First-principles data

Crystal & Symmetry & Functional & Remark & Formation enthalpy [eV/atom] \\
\hline
Zr6Sn2Ge & P-62m & SevenNet-0 (machine-learned potential) & - & -0.59 \\
Pd4Cd2Ag3 & Immm & MS-PBEl & doubtful: it includes the strain energy of another functional's geometry & -0.17 \\
CdIn2GeN4 & I-42m & BLYP+D3 & - & -0.20 \\
V2MnSn5Si & C2 & r2SCAN & doubtful: it includes the strain energy of another functional's geometry & 0.22 \\
Hf2SiGeO8 & I-4m2 & SOGGA & - & -2.97 \\
Gd2Mo3O12 & P-421m & SCAN+rVV10 & doubtful: it includes the strain energy of another functional's geometry & -2.74 \\
SrAu2Zn2 & I4/mmm & r2SCAN & - & -0.56 \\
B4P2AsSb & R3m & r2SCAN & - & -0.07 \\
Au3Ag2 & I4/mmm & r2SCAN & - & -0.06 \\
NbCo5 & Cmmm & MACE-MPA-0 (machine-learned potential) & - & -0.05 \\
SnGeSeTe & R3m & PET-MAD-S 1.6 (machine-learned potential) & doubtful: it relaxed to a cell whose proportions differ from the given one's by over 8% & -0.22 \\
LaIrRhAs2 & P4/nmm & HSE06 & doubtful: it includes the strain energy of another functional's geometry & -1.11 \\